PBEsol ΔSCF on r2SCAN+rVV10 geometries gives a surface O atom (bonded to 2 Al, and to B of the adsorbate; 0.2 Å above the adsorbate-free surface's top heavy atom; one of 2 alike) beside reacted BCl3 (split into BCl2 (on Al and O) and Cl (on Al)) on bare amorphous Al2O3 (coverage 0.90 per nm²) (remark: its lab check passed, but had no case like this; one small patch, and a learned potential made the glass; other products may be lower) an O 1s BE (vs. E$_{vac}$ of the adsorbate-free surface, one-point calibration to experiment) of 538.11 eV and an O 1s core-level shift with respect to the substrate line of 1.22 eV.

HSE06 gives Ba on Hf's site next to interstitial Li in monoclinic HfO2 in P21/c (charge 0, spin 1/2, about C1 symmetry, nucleus: Hf with 7 O at 2.00 to 2.35 Å, 2.13 Å from the atom with the most spin) (remark: this charge is never the stable one; the isotropic part lacks core polarization) a principal component of A(¹⁷⁷Hf) with the smallest absolute value of -11.8 MHz, an intermediate-magnitude principal value of the ¹⁷⁷Hf hyperfine tensor of -13.2 MHz and a ¹⁷⁷Hf HFC principal value A$_{ii}$ (greatest in magnitude) of -14.0 MHz.

LAK on r2SCAN geometries predicts that a Zn atom (bonded to 4 O; 3.26 Å from the defect) at an O vacancy holding one H (charge -1; as H on metal; the missing O was bonded to 1 In and 2 Zn; nearest metals Zn at 1.2 Å, In at 1.8 Å, Zn at 2.0 Å, Zn at 3.2 Å and Zn at 3.3 Å) in amorphous In-Ga-Zn oxide (In:Ga:Zn = 2:1:3) (remark: such values missed their lab check; a learned potential made the glass; it may ionize in a larger cell; metals trap two of the electrons, and in HSE06 such forms are almost never as stable as charge +1) has a ⁶⁷Zn quadrupole coupling C_Q (eQV_zz/h) of -29.5 MHz.

binary-encounter-Bethe (BEB) theory on G0W0 levels//ωB97X-D3(BJ) gives gaseous SiFBr (name: bromofluorosilylene) (remark: this method missed its lab check) a peak electron-impact total ionization cross section (TICS) of 8.33 Å².

rev-vdW-DF2 gives the transition state for F diffusion into Al/Co-terminated CoAl(110) (4.4 fluorine adatoms per square nanometer (3 per cell), all left on the surface but the most weakly bound, which is between its best surface site and its best buried site no deeper than 2.15 Å) a frequency ν of the softer of the two F vibrations perpendicular to the diffusion path, host held fixed of 240 cm^-1 and a F vib. freq. (fixed host, higher of 2 modes ⊥ to path) of 402 cm^-1.

r2SCAN-D4//ωB97X-D3(BJ) predicts that the gas-phase protolysis PtH(CH3)2Cp + H2 → PtH2(CH3)Cp + CH4 (remark: the same calculation in ωB97M-V missed its lab check on activation energies; part of the path wasn't followed, so the barrier may be higher) has an enthalpic barrier at 298 K from infinitely separated reactants along the singlet reaction path of 165.6 kJ mol⁻¹.

r2SCAN+rVV10 predicts that interstitial P in rhombohedral Bi2Se3 in R-3m has a Q$_{Bader}$(P), q = +5 of 0.56 e, a Q$_{Bader}$(P), q = +3 of 0.46 e, a Q$_{Bader}$(P), q = +1 of 0.08 e and a Q$_{Bader}$(P), q = -1 of -0.29 e.

r2SCAN+rVV10//rev-vdW-DF2 predicts that SiCl$_{2}$CH$_{3}$* dissociation into CH$_{3}$* and SiCl$_{2}$* on W(110) (remark: not checked against measurements) has a surface reaction energy ΔE, each adsorbate in its own cell of -0.20 eV.

r²SCAN gives B on the Si site adjacent to B on the Si site in 3C-silicon carbide in #216 (3C polytype, charge 0, Cs symmetry, local vibrational mode: the 2nd highest of 4, mostly of atoms other than the defect's B and B, in a phonon gap) (remark: its lab check passed, but had no case like this) a harmonic isotope shift for ¹¹B → ¹⁰B at both B atoms of the defect of 0.8 cm^-1.

CCSD(T)//ωB97X-D3(BJ) predicts that the gas-phase silylation reaction Zn(C$_{2}$H$_{5}$)$_{2}$ + Si$_{2}$Cl$_{6}$ → Zn(SiCl$_{3}$)(C$_{2}$H$_{5}$) + SiCl$_{3}$CH$_{2}$CH$_{3}$ (remark: not checked against measurements) has an enthalpy of reaction at 298 K of -72.4 kJ mol⁻¹.

r2SCAN+rVV10 on rev-vdW-DF2 geometries gives an ordered monolayer of the sulfonic acid C8H18O3S (R-SO3H → RSO3* + H*, R = octyl, H* on a surface anion) on bare rutile GeO2(110) (remark: not checked against measurements; sensitive to the slab's thickness; a small difference, which magnifies errors; at one density or more, not every molecule is bonded to the surface) a differential reaction energy per molecule from 3.74 to 4.20 molecules/nm² (negative = favorable) of -1.4 eV.

r²SCAN gives the recoil ejection of SiF3 from the surface of H-terminated Si(110) (one H per surface Si) after addition of 2.4 HF per nm² (whole SiF$_{3}$ group kicked along the outward surface normal, 1 Si–Si bond to the surface, group's Si atom 0.95 Å below the topmost atom, 1.25 nm² cell, 0 K) a length of its Si-Si bond to the surface (before the kick) of 2.33 Å, a mean Si-F bond length within the group before the kick of 1.59 Å and a group Bader charge q$_{Bader}$ before recoil of -0.40 e.